{"formula": "La2Zr2BiPb", "sg": "Imma", "xc": "r²SCAN", "avg. distance from Pb to its 9 NNs [angstrom]": 3.257}